Compound, Space group, Case, Theory, Density of states within about 0.4 eV of the Fermi level [states/eV per atom]
Zr8C3N5, C2/m, C2/m order with 54% unlike pairs, WC, 0.267